Simulation summary

Crystal; Symmetry; System; Functional; Remark; Result
hydroxylated monoclinic HfO2(001), with 7.6 bridging OH per nm²; -; "surface Hf atom (bonded to 6 O, and to N of the adsorbate; 1.0 Å below the adsorbate-free surface's top heavy atom; one of 2 alike) beside intact adsorbed Hf(NMe2)4, coverage 0.95 per nm²"; r2SCAN on r2SCAN+rVV10 geometries; at best metastable, as a reacted form is lower; "net Bader charge of the hafnium atom in the ground state 2.63 e; final-state partial charge on Hf from Bader analysis, including the charge of the core hole 2.75 e; range (max − min) of Hf 4f7/2 shifts over like atoms in the initial-state approximation 0.33 eV"
HfSiO4; I41/amd, #141; O-site vacancy complexed with substitutional Al on the Si site, charge +1, atom: Hf with 7 O at 2.00 to 2.26 Å, 2.3 Å from the defect; DFT-r2SCAN; -; "net Bader charge on Hf in the ground state 2.70 e; Δq_Bader(Hf) relative to the pristine bulk -0.04 e"
nickel silicide (NiSi); Pnma, #62; substitutional Hf on the Ni site; DFT-r2SCAN; -; "Bader charge on Hf 1.39 e; μ(Hf) 0 μB; relaxation volume 15.1 Å3; closest Hf-Si contact 2.51 Å; closest Hf-Ni contact 2.60 Å"
amorphous InGaZnO4 with 6.9 OH groups/nm²; -; "Hf atom (in C12H33HfN4; bonded to 4 N, and to 2 O of the surface) of reacted Hf(NEtMe)4 (turned into C12H33HfN4 (with H from the slab, on Ga and O)), coverage 0.43 per nm²"; r2SCAN on r2SCAN+rVV10 geometries; "one small patch, and a learned potential made the glass; the surface is metastable, as it has a lower form; other products may be lower"; "net Bader charge of the hafnium atom in the ground state 2.51 e; final-state partial charge on Hf from Bader analysis, including the charge of the core hole 2.54 e; adsorbate Bader electron gain in the core-hole state (overstates charge transfer) 0.32"
hafnium zirconium oxide (HfZrO4); Pc, #7; substitutional N on the O site complexed with substitutional La on the Zr site, polar orthorhombic phase, Hf and Zr in alternate (001) planes, charge 0, on the O site with 2 Zr at 2.04 to 2.16 Å and 1 Hf at 2.13 Å; DFT-r2SCAN; -; Q_Hf (Bader, single atom at r = 5.0 Å from the defect centre) 2.65 e
Ru(0001), with a full layer of H in fcc hollows; -; "Hf atom (in C12H33HfN4, which has no bond to the surface; bonded to 4 N) of reacted Hf(NEtMe)4 (turned into C12H33HfN4 (with H from the slab, with no bond to the surface)), coverage 0.63 per nm²"; r2SCAN on r2SCAN+rVV10 geometries; other products may be lower; net Bader charge of the hafnium atom in the ground state 2.29 e